Computed values

optB86b-vdW gives trigonal PdSnTi₆ in P3 (remark: doubtful: it includes the strain energy of another functional's geometry) a relative energy vs. Pm3̄ ordering of -22.96 meV/atom.